Computed values

Compound & Symmetry & System & Method & Remark & Result \\
\hline
As1 Ge1 P1 Sn1 & R3m, No. 160 & - & DFT (PBEsol) & - & resistivity times mean free path, ρλ (along c) 44.62 10⁻¹⁶ Ω m² \\
Mo3 Nb1 Ta1 & I4mm, No. 107 & - & DFT (r2SCAN) & doubtful & resistivity times mean free path, ρλ (along c) 9.802 10⁻¹⁶ Ω m² \\
Ag1 La1 Y4 & P4/mmm, No. 123 & - & DFT (r2SCAN) & - & resistivity times mean free path, ρλ (along c) 21.82 10⁻¹⁶ Ω m² \\
NbO-type WN & - & +1% equibiaxial strain in (001) & DFT (PBEsol) & - & resistivity times mean free path, ρλ (along c) 11.19 10⁻¹⁶ Ω m²; energy relative to the unstrained cell 6.524 meV/atom; mean in-plane stress, positive in tension 8.928 GPa \\
Ta3Nb2Rh & P4/mmm & - & DFT (r2SCAN) & - & resistivity times mean free path, ρλ (along c) 16.26 10⁻¹⁶ Ω m² \\
Mo1 Ru2 & P63/mmc, No. 194 & - & DFT (r2SCAN) & - & resistivity times mean free path, ρλ (along c) 7.121 10⁻¹⁶ Ω m² \\
Hf4 S1 Se1 & P-6m2, No. 187 & - & DFT (r2SCAN) & - & resistivity times mean free path, ρλ (along c) 44.30 10⁻¹⁶ Ω m² \\
Hf2 Sn1 & P63/mmc, No. 194 & - & DFT (PBEsol) & - & resistivity times mean free path, ρλ (along c) 16.77 10⁻¹⁶ Ω m²; Poisson's ratio (Hill average) 0.297; longitudinal speed of sound in a polycrystal 3.984 km/s; transverse speed of sound in a polycrystal 2.139 km/s; elastic Debye temperature 258.5 K \\